Simulation summary

crystal, symmetry, system, theory, remark, result
tetragonal In1 Nb3, #123, "Sn incorporated on the In sublattice, 1 in every 8 substituted", r²SCAN+SOC, -, substitution energy -0.24 eV
orthorhombic As2 In1 K2 Li1(010) slab, #64, 7.8 Å thick film, HSE06 hybrid DFT, -, ionization energy 2.19 eV
tetragonal Bi4 Mg1 Sr2 Zn1(100) slab, #119, 4.5 Å thick film, r2SCAN meta-GGA, -, surface energy 0.44 J/m2
orthorhombic Ag1 Mg1 Pd1 Zn1, #47, -, SG4, doubtful: the cell and its end members may not have kept one structure, energy of mixing from MgAg2Zn and MgPd2Zn in the P4/mmm structure 21.64 meV/atom
S3 Te1 W2, -, "vanadium incorporated on the W sublattice (next to 5 S and 1 Te) in a sheet, 1 in every 12 substituted", r2SCAN meta-GGA, doubtful, electron affinity 5.67 eV
rhombohedral Ge6 Se8 Sn1, #148, "free-standing 2D crystal, layer count 2", SOGGA, -, ionization energy 5.28 eV
In4GaAs5, I-4, "(100) surface, 9.5 Å film", r2SCAN meta-GGA, -, mean distance to the nearest neighbour 2.615 Å; distance between the film's outermost nuclei 8.309 Å; shortest distance between two atoms 2.491 Å
FeB-type LaSi, -, -, r2SCAN meta-GGA, -, density of states within about 0.2 eV of the Fermi level 0.815 states/eV per atom
trigonal Ga3 Rh2 Ru1(101̄0) slab, #164, 7.3 Å thick film, HSE06 hybrid DFT, -, theoretical band gap 0.00 eV
tetragonal K1 Li2 Rb1 Te2, #99, -, GGA-PBEsol, doubtful, hole mass (harmonic mean over directions) 0.767 m_e
monoclinic Br2 Po2 Th1(001) slab, #12, 13.5 Å thick film, BEEF-vdW, -, electron affinity 5.04 eV
tetragonal Cu1 Ga2 Sc2, #127, "neutral Ga vacancy, pure-element reservoirs, 30-atom supercell", r²SCAN+rVV10, -, defect formation energy 2.12 eV